Task: estimate the ωB97M-V//ωB97X-D3(BJ) result for gaseous ZnH(CF3) (name: hydrido(trifluoromethyl)zinc).
Answer: energy of the relaxed cation relative to the cation at the neutral geometry -0.88 eV

Q: What does ωB97M-V//ωB97X-D3(BJ) give for gaseous BH3(NCMe) (name: (acetonitrile)trihydridoboron)?
A: The energy of the relaxed cation relative to the cation at the neutral geometry is -1.39 eV.

Q: What does ωB97M-V//ωB97X-D3(BJ) give for gaseous Y(iPr-fmd)2 (name: bis(N,N'-diisopropylformamidinato)yttrium)?
A: The energy of the relaxed cation relative to the cation at the neutral geometry is -0.42 eV.

Task: estimate the ωB97M-V//ωB97X-D3(BJ) result for gaseous SnO2 (name: tin dioxide).
Answer: energy of the relaxed cation relative to the cation at the neutral geometry -0.23 eV and ΔE_relax (anion, neutral geometry → anion geometry) -1.03 eV

Q: What does ωB97M-V//ωB97X-D3(BJ) give for gaseous ZrCl4(thf) (name: tetrachloro(tetrahydrofuran)zirconium)?
A: The energy of the relaxed cation relative to the cation at the neutral geometry is -1.19 eV and the ΔE_relax (anion, neutral geometry → anion geometry) is -0.47 eV.

Q: What does ωB97M-V//ωB97X-D3(BJ) give for gaseous AlCl2(OiPr) (name: dichloro(isopropoxo)aluminium)?
A: The energy of the relaxed cation relative to the cation at the neutral geometry is -0.79 eV.

Q: What does ωB97M-V//ωB97X-D3(BJ) give for gaseous Ti(OH)4 (name: tetrahydroxotitanium)?
A: The energy of the relaxed cation relative to the cation at the neutral geometry is -1.03 eV.

Task: estimate the ωB97M-V//ωB97X-D3(BJ) result for gaseous V(OMe) (name: methoxovanadium).
Answer: energy of the relaxed cation relative to the cation at the neutral geometry -0.23 eV and ΔE_relax (anion, neutral geometry → anion geometry) -0.03 eV

Task: estimate the ωB97M-V//ωB97X-D3(BJ) result for gaseous InMe(OAc) (name: (acetato)(methyl)indium).
Answer: energy of the relaxed cation relative to the cation at the neutral geometry -1.17 eV and ΔE_relax (anion, neutral geometry → anion geometry) -0.45 eV

Q: What does ωB97M-V//ωB97X-D3(BJ) give for gaseous GeOCl (name: chlorooxogermanium) (remark: spin-contaminated)?
A: The energy of the relaxed cation relative to the cation at the neutral geometry is -1.03 eV.

Task: estimate the ωB97M-V//ωB97X-D3(BJ) result for gaseous C6F6 (name: hexafluorobenzene).
Answer: energy of the relaxed cation relative to the cation at the neutral geometry -0.36 eV

Task: estimate the ωB97M-V//ωB97X-D3(BJ) result for gaseous Zn(OH)2 (name: dihydroxozinc).
Answer: energy of the relaxed cation relative to the cation at the neutral geometry -0.29 eV

Task: estimate the ωB97M-V//ωB97X-D3(BJ) result for gaseous SnF4(OMe2) (name: (dimethyl ether)tetrafluorotin).
Answer: adiabatic minus vertical energy of the cation (relaxed cation is a loose complex of fragments) -1.48 eV and ΔE for relaxation of the anion from the neutral geometry to a weakly bound fragment complex -1.38 eV

Task: estimate the ωB97M-V//ωB97X-D3(BJ) result for gaseous PHF (name: fluorohydridophosphorus).
Answer: energy of the relaxed cation relative to the cation at the neutral geometry -0.14 eV and ΔE_relax (anion, neutral geometry → anion geometry) -0.11 eV

Task: estimate the ωB97M-V//ωB97X-D3(BJ) result for gaseous Si(NSi2H6) (name: (disilylamido)silicon).
Answer: energy of the relaxed cation relative to the cation at the neutral geometry -0.40 eV and ΔE_relax (anion, neutral geometry → anion geometry) -0.28 eV

Q: What does ωB97M-V//ωB97X-D3(BJ) give for gaseous RhCl(CO)3 (name: tricarbonylchlororhodium)?
A: The energy of the relaxed cation relative to the cation at the neutral geometry is -0.26 eV and the ΔE_relax (anion, neutral geometry → anion geometry) is -0.37 eV.

Task: estimate the ωB97M-V//ωB97X-D3(BJ) result for gaseous Ru(CO)(N2) (name: carbonyl(dinitrogen)ruthenium).
Answer: energy of the relaxed cation relative to the cation at the neutral geometry -0.21 eV and ΔE_relax (anion, neutral geometry → anion geometry) -0.05 eV

Q: What does ωB97M-V//ωB97X-D3(BJ) give for gaseous Mo(EtCp)2H (name: bis(ethylcyclopentadienyl)hydridomolybdenum) (remark: a ground state's spin is unsure)?
A: The energy of the relaxed cation relative to the cation at the neutral geometry is -0.19 eV.

Task: estimate the ωB97M-V//ωB97X-D3(BJ) result for gaseous MnBr (name: manganese monobromide).
Answer: energy of the relaxed cation relative to the cation at the neutral geometry -0.15 eV and ΔE_relax (anion, neutral geometry → anion geometry) -0.08 eV

Q: What does ωB97M-V//ωB97X-D3(BJ) give for gaseous NbCl4(NCO) (name: tetrachloro(isocyanato)niobium)?
A: The energy of the relaxed cation relative to the cation at the neutral geometry is -0.98 eV and the ΔE_relax (anion, neutral geometry → anion geometry) is -0.41 eV.

Q: What does ωB97M-V//ωB97X-D3(BJ) give for gaseous CI4 (name: tetraiodomethane)?
A: The ΔE for cation relaxation from the neutral equilibrium structure to a rearranged structure is -0.26 eV and the ΔE_relax (anion, neutral geometry → anion geometry) is -0.53 eV.

Q: What does ωB97M-V//ωB97X-D3(BJ) give for gaseous SiMe2(vinyl) (name: dimethyl(vinyl)silicon)?
A: The energy of the relaxed cation relative to the cation at the neutral geometry is -0.93 eV and the ΔE_relax (anion, neutral geometry → anion geometry) is -0.51 eV.

Task: estimate the ωB97M-V//ωB97X-D3(BJ) result for gaseous GaMe(OiPr) (name: isopropoxo(methyl)gallium).
Answer: energy of the relaxed cation relative to the cation at the neutral geometry -1.09 eV and ΔE_relax (anion, neutral geometry → anion geometry) -0.50 eV

Task: estimate the ωB97M-V//ωB97X-D3(BJ) result for gaseous HfO (name: hafnium monoxide).
Answer: energy of the relaxed cation relative to the cation at the neutral geometry -0.04 eV and ΔE_relax (anion, neutral geometry → anion geometry) -0.06 eV

Task: estimate the ωB97M-V//ωB97X-D3(BJ) result for gaseous TaMe2 (name: dimethyltantalum).
Answer: energy of the relaxed cation relative to the cation at the neutral geometry -0.20 eV

Q: What does ωB97M-V//ωB97X-D3(BJ) give for gaseous Mo(O2CH) (name: (formato)molybdenum)?
A: The energy of the relaxed cation relative to the cation at the neutral geometry is -0.79 eV.

Q: What does ωB97M-V//ωB97X-D3(BJ) give for gaseous Pt(CO) (name: carbonylplatinum)?
A: The energy of the relaxed cation relative to the cation at the neutral geometry is -0.11 eV and the ΔE_relax (anion, neutral geometry → anion geometry) is -0.02 eV.

Q: What does ωB97M-V//ωB97X-D3(BJ) give for gaseous C(OH) (name: hydroxocarbon)?
A: The energy of the relaxed cation relative to the cation at the neutral geometry is -0.58 eV.

Q: What does ωB97M-V//ωB97X-D3(BJ) give for gaseous IrBr (name: iridium monobromide)?
A: The energy of the relaxed cation relative to the cation at the neutral geometry is -0.14 eV.

Q: What does ωB97M-V//ωB97X-D3(BJ) give for gaseous IrMeF2 (name: difluoro(methyl)iridium)?
A: The energy of the relaxed cation relative to the cation at the neutral geometry is -0.08 eV and the ΔE_relax (anion, neutral geometry → anion geometry) is -0.32 eV.

Q: What does ωB97M-V//ωB97X-D3(BJ) give for gaseous CoI(CO)2 (name: dicarbonyliodocobalt) (remark: a ground state's spin is unsure; spin-contaminated; lacks the spin-orbit correction)?
A: The energy of the relaxed cation relative to the cation at the neutral geometry is -0.14 eV.

Q: What does ωB97M-V//ωB97X-D3(BJ) give for gaseous HfCl3(NEt2) (name: trichloro(diethylamido)hafnium)?
A: The energy of the relaxed cation relative to the cation at the neutral geometry is -0.61 eV.